orthorhombic Ba1 Co1 O5 Y2 (Imm2)
functional: r2SCAN+U
maximum local magnetic moment: 2.44 μ_B
magnetization: 0.00 T
energy change from FM to the most stable non-FM ordering: -58.7 meV per magnetic atom

cubic Gd3 In1 O6 (Ia-3)
functional: HSE06, on the structure from r2SCAN+rVV10
electronic contribution to the dielectric constant: 3.82

monoclinic Ge1 Sc2 Te4 (C2/m)
functional: the Wannier-Mott model (on r2SCAN's masses and permittivity)
remark: by the Wannier-Mott model
calculated Eb of the optical-gap exciton: 0.01 eV

orthorhombic Cs2 P2 S6 (Immm)
functional: r2SCAN with independent particles and HSE06's gap
constringence: 14.7
polarization anisotropy of the absorption onset: 0.29 eV
high-frequency dielectric constant ε∞ in the independent-particle approximation: 4.15
theoretical maximum solar cell efficiency for a film 500 nm thick: 4.1 %
optical absorption coefficient α at 589 nm: 0.00 per μm

triclinic Mg1 Nb4 O12 V1 (P1)
functional: r2SCAN+U
maximum local magnetic moment: 2.02 μ_B
magnetization: 0.00 T
energy change from FM to the most stable non-FM ordering: -7 meV per magnetic atom

Tm5S7 (C2/m)
functional: r2SCAN+rVV10, for the best-conducting or the mean polarisation
lowest plasmon resonance energy (max-conductivity or avg. polarization): 1.28 eV

orthorhombic Ba1 Cr2 O4 (Pmmn)
functional: r²SCAN
B0: 129 GPa

cubic Cl3 La3 Zn1 (Pm-3m)
functional: r²SCAN
luminous transmittance in daylight (10 nm film): 56 %
plasmonic figure of merit −ε′/ε″ at 633 nm: 0.35
reflectivity R(λ = 633 nm): 44 %
difference in %R between polarizations (λ = 633 nm): 0 points

GeSiO4 (P3121)
functional: r²SCAN
formation energy per atom: -2.38 eV/atom

half-Heusler TiPdSn (F-43m)
functional: HSE06
average volume per atom: 19.4 Å3/atom

perovskite NdScO3
functional: PBE0
formation energy per atom: -3.66 eV/atom

monoclinic ordered CaSiAs1.5P0.5 (C2), (3 0 -1)-oriented surface
functional: r²SCAN
specific surface energy: 0.68 J m-2